DFT results

Formula; Symmetry; Method; Bulk elastic modulus [GPa]
Ca4ZrTi3Si4O20; P-1, #2; DFT-r2SCAN; 128
NdPt4Hg; F-43m, #216; DFT-r2SCAN; 173
V6CoPd; Pm-3; DFT-r2SCAN; 211
Ba5Au2O8; I4/mmm; r2SCAN+rVV10; 94